{"formula": "NaHgF3", "sg": "R3c", "xc": "DFT-LDA", "remark": "doubtful: it relaxed to a cell whose proportions differ from the given one's by over 8%", "c44 [GPa]": 1.52}
{"formula": "rubidium copper chromium chloride (Rb₂CuCrCl₆)", "sg": "P3̄m1", "case": "↑↑↓", "xc": "DFT-LDA", "magnetic moment per atom [μB/atom]": 0.10}
{"formula": "vanadium tin platinum sulfide (VSnPtS₆)", "sg": "P3m1", "xc": "DFT-LDA", "largest single-site spin moment (m_max) [μ_B]": 1.072}
{"formula": "tantalum tungsten titanium carbide (Ta₃WTi₂C₆)", "sg": "P3̄m1", "xc": "MS1", "density of states within about 0.4 eV of the Fermi energy [states/eV per atom]": 0.312}
{"formula": "Co2PtNi", "sg": "Pmmm", "xc": "PBEsol+SOC", "density of states within about 0.2 eV of the Fermi energy [states/eV per atom]": 1.141, "largest single-site spin moment (m_max) [μ_B]": 1.719, "maximum magnitude of the site-projected orbital moment [μ_B]": 0.093}
{"formula": "tantalum vanadium nitride (Ta₃V₃N₁₀)", "sg": "Amm2", "case": "biaxial ε∥ = +0.5%, (001) plane", "xc": "GGA-PBEsol", "cell volume per atom [Å³ per atom]": 11.7}
{"formula": "Y4AsC2Se", "sg": "P2/m", "xc": "r2SCAN meta-GGA", "cell volume per atom [Å³ per atom]": 20.2}
{"formula": "CuOBr", "sg": "Pna2₁", "xc": "r2SCAN+D3(BJ)", "cell volume per atom [Å³ per atom]": 19.7}
{"formula": "ZrSrSeO₆", "sg": "P312", "xc": "r2SCAN meta-GGA", "cell volume per atom [Å³ per atom]": 14.0}
{"formula": "lithium magnesium bromide (Li₂MgBr₄)", "sg": "Cmmm", "xc": "DFT-LDA", "electron effective mass [m_e]": 0.28}
{"formula": "Cu7Sn", "sg": "Fm-3m", "xc": "vdW-DF2", "cell volume per atom [Å³ per atom]": 14.4}
{"formula": "strontium tin lead oxide (Sr₂SnPbO₆)", "sg": "C2/m", "xc": "GGA-PBEsol", "E_form [eV per atom]": -2.08}